La₆CrGe₂Se₁₄ (P1) was studied in r2SCAN+rVV10, where its electron DOS effective mass equals 2.2 m_e, its N_C (300 K) equals 8.2e+19 cm^-3, its energy separation to the next conduction band of the same spin equals 0.10 eV, its E_CBM(opposite spin) − E_CBM equals 0.07 eV, its hole mass equals 6.9 m_e and its hole DOS mass m_dh equals 4.1 m_e. Li2Pd(SO4)2 (P-1) was studied in r2SCAN, where its electron DOS effective mass equals 20 m_e, its N_C (300 K) equals 2.3e+21 cm^-3, its energy distance from the lowest conduction band to the next equals 3.74 eV, its hole mass equals 12 m_e, its hole DOS mass m_dh equals 14 m_e and its 300 K effective density of valence-band states N_V equals 1.4e+21 cm^-3. Na₂NdHoO₄ (I4̄m2) was studied in r2SCAN, where its electron DOS effective mass equals 0.41 m_e, its N_C (300 K) equals 6.5e+18 cm^-3, its energy distance from the lowest conduction band to the next equals 0.20 eV, its hole mass equals 1.0 m_e, its hole DOS mass m_dh equals 5.1 m_e and its 300 K effective density of valence-band states N_V equals 2.9e+20 cm^-3. Within r2SCAN+rVV10, CsNBr (P3̄m1) is found to have an electron DOS effective mass of 16 m_e, a N_C (300 K) of 1.6e+21 cm^-3, an energy distance from the lowest conduction band to the next of 0.01 eV, a hole mass of 3.1 m_e, a hole DOS mass m_dh of 8.6 m_e and a 300 K effective density of valence-band states N_V of 6.4e+20 cm^-3. C₁₂H₄₄Cl₆N₆O₄ (P1̄) was studied in r2SCAN+rVV10, where its electron DOS effective mass equals 1.7 m_e, its N_C (300 K) equals 5.4e+19 cm^-3, its energy distance from the lowest conduction band to the next equals 0.55 eV, its hole mass equals 7.6 m_e, its hole DOS mass m_dh equals 6.7 m_e and its 300 K effective density of valence-band states N_V equals 4.4e+20 cm^-3. double perovskite Ba₂ErRuO₆ was studied in r2SCAN, where its electron DOS effective mass equals 1.5 m_e, its N_C (300 K) equals 4.6e+19 cm^-3, its energy separation to the next conduction band of the same spin equals 0.51 eV, its hole mass equals 2.6 m_e, its hole DOS mass m_dh equals 3.4 m_e and its 300 K effective density of valence-band states N_V equals 1.5e+20 cm^-3. V₂O₃F (Cmcm) was studied in r2SCAN+U, where its electron DOS effective mass equals 15 m_e, its N_C (300 K) equals 1.5e+21 cm^-3, its energy separation to the next conduction band of the same spin equals 0.00 eV, its hole mass equals 9.4 m_e, its hole DOS mass m_dh equals 7.3 m_e and its 300 K effective density of valence-band states N_V equals 5e+20 cm^-3. NaLi₂Mn(CO₃)(PO₄) (P1̄) was studied in r2SCAN+U, where its electron DOS effective mass equals 0.64 m_e, its N_C (300 K) equals 1.3e+19 cm^-3, its energy separation to the next conduction band of the same spin equals 0.56 eV, its hole mass equals 17 m_e, its hole DOS mass m_dh equals 11 m_e and its 300 K effective density of valence-band states N_V equals 9.4e+20 cm^-3.